Ti2PdNi3Al2 (space group P3m1, #156) was studied in HSE06 hybrid DFT, where its calculated band gap equals 0.00 eV. MgCd3Ti4Bi4 (space group Amm2, #38) was studied in PET-OMat-S (machine-learned potential), where its G_VRH equals 24.64 GPa, its VRH Young's modulus equals 64.93 GPa, its ν_H equals 0.318, its isotropic aggregate V_P equals 3.359 km/s, its transverse acoustic velocity v_T in polycrystalline form equals 1.736 km/s and its Θ_D (elastic) equals 202.0 K. Within BLYP, TiRhCu2 (space group I4/mmm) (+1.5% uniaxial strain along [100]) is found to have a volume of 14.1 Å³/atom. K2UO4 (space group I4/mmm) (+1% biaxial strain in the (100) plane) was studied in DFT (PBEsol), where its ε_s equals 13.6. delafossite CuScO2 (space group R-3m, #166) was studied in r2SCAN meta-GGA, where its G_VRH equals 49.38 GPa, its VRH Young's modulus equals 133.5 GPa, its single-crystal elastic constant C11 equals 224.4 GPa, its single-crystal elastic constant C12 equals 72.44 GPa and its single-crystal elastic constant C13 equals 105.8 GPa. Gd5Pb3C (space group P-6c2, #188) was studied in PBE+U, where its largest local spin magnetic moment μ_spin equals 7.110 μ_B. Co2Mg3 (space group P-3m1) (on the lattice of Co2In3) was studied in DFT (PBEsol), where its average nearest-neighbor distance ⟨d_NN⟩ equals 2.466 Å and its average distance from the Mg site to its first coordination shell equals 2.831 Å. Within DFT (PBEsol), Ni3AgSn2Sb (space group Cm, #8) (under biaxial strain of +1.5% in the (100) plane) is found to have a volume of 17.1 Å³/atom. CaPt2Au4 (space group I4/mmm, #139) (under uniaxial strain of +2.4% in the [110] direction, other dimensions fixed) was studied in r2SCAN meta-GGA, where its average nearest-neighbor distance ⟨d_NN⟩ equals 2.807 Å, its smallest first-neighbour distance of platinum equals 2.730 Å and its maximum distance from Pt to its first-shell neighbors equals 2.886 Å. RbMnS2 (space group I-4m2, #119) was studied in HSE06 hybrid DFT (remark: not the ground state), where its magnetic moment equals 1.00 Bohr magnetons per atom. Within MACE-MPA-0 (machine-learned potential), Ni2PtMn (space group Pmmm, #47) is found to have a heat of formation of -0.13 eV atom⁻¹. Within B1WC, Na2PbI4 (space group Imma) (Imma order with 46% unlike pairs) (remark: doubtful: it includes the strain energy of another functional's geometry) is found to have a relative energy vs. Cmmm ordering of 41.01 meV per atom. Sc2PSe (space group Pmmn, #59) (under biaxial strain of +1.5% in the (001) plane) was studied in r2SCAN meta-GGA, where its unit-cell parameter a equals 3.854 Å, its b equals 5.446 Å, its lattice parameter c equals 7.633 Å, its mass per unit volume equals 4.143 g cm⁻³, its average nearest-neighbor distance ⟨d_NN⟩ equals 2.632 Å and its smallest first-neighbour distance of phosphorus equals 2.586 Å. Within DFT (PBEsol), W2RuB2 (space group P4/mbm, #127) is found to have a volume of 11.1 Å³/atom. Cu2CaSiSSe3 (space group Cm) was studied in DFT (PBEsol), where its bulk modulus K equals 60 GPa. rhombohedral S (space group R-3, #148) (under biaxial strain of -2.25% in the (11-20) plane) was studied in optPBE-vdW, where its median energy of optical transitions equals 5.234 eV, its strain energy E_s equals 2.008 meV per atom and its average in-plane stress (σ_xx + σ_yy)/2 (tensile > 0) equals -0.537 GPa. Within HSE06+D3(BJ), C18H8N4O2 (space group C2/m, #12) (at a pressure of 1 GPa) (remark: without LO-TO splitting) is found to have a highest Γ-point phonon frequency of 3224 cm-1. Sc2Ta2BC2 (space group P1, #1) (in the unit cell of Sc2Mo2BC2) was studied in vdW-DF-cx, where its average DOS within approximately ±0.4 eV of the Fermi level equals 0.468 states/eV per atom. HfO (space group I41md, #109) was studied in DFT (PBEsol), where its calculated band gap equals 0.00 eV. Ba5Ga5Si (space group P-6m2, #187) was studied in PET-OMAD-S (machine-learned potential), where its bulk modulus K equals 31 GPa. Within TM, Pb3ZnS4 (space group R-3m) (remark: doubtful: it includes the strain energy of another functional's geometry) is found to have a heat of formation of -0.54 eV atom⁻¹. Within SG4, Hg3S2Se (space group I-4m2, #119) is found to have a volume of 26.6 Å³/atom. In the lab, LaCuOS (P4/nmm) shows a band gap of 3.14 eV (tetragonal, direct). LaCuOS (space group P4/nmm, #129) was studied in HSE06 hybrid DFT, where its calculated band gap equals 2.93 eV. K2CuAgHf2Te6 (space group Amm2, #38) was studied in SevenNet-0 (machine-learned potential) (remark: without LO-TO splitting), where its highest Γ-point phonon frequency equals 138 cm-1. Within r2SCAN meta-GGA, AgAl (space group P6/mmm) (on the lattice of AgIn) is found to have an average nearest-neighbor distance ⟨d_NN⟩ of 2.892 Å and an Al-site bond length averaged over the 6 nearest neighbours of 2.899 Å. HfTi5Ga2O2 (space group Amm2, #38) was studied in DFT (PBEsol), where its heat of formation equals -1.42 eV atom⁻¹. SrCuMnGe2 (space group F222, #22) (ordered I-4m2 structure) was studied in DFT (PBEsol), where its volume equals 18.4 Å³/atom. Within PBEsol+SOC, UNiGa5 (space group P4/mmm, #123) (remark: not the ground state) is found to have an average DOS within approximately ±0.2 eV of the Fermi level of 1.053 states/eV per atom and a largest absolute orbital contribution to an atom's magnetic moment of 0.643 μ_B. Within r2SCAN meta-GGA, LaLuCu2O5 (space group Cm, #8) (uniaxially strained by +2.4% along [010]) is found to have a maximum distance from Lu to its first-shell neighbors of 2.707 Å and an average transverse strain of -0.688 %. Within vdW-DF-cx, PtNiCu2Al6 (space group P3m1, #156) (remark: doubtful: it includes the strain energy of another functional's geometry) is found to have a heat of formation of -0.46 eV atom⁻¹. Within PET-MAD-S 1.6 (machine-learned potential), MgSn2Bi2 (space group R-3m, #166) is found to have a bulk modulus K of 40 GPa. CdCN2 (space group R-3m, #166) ((0001) biaxial strain, ε_∥ = -2.4%, ε_⊥ = 0) was studied in HSE06 hybrid DFT, where its calculated band gap equals 3.68 eV.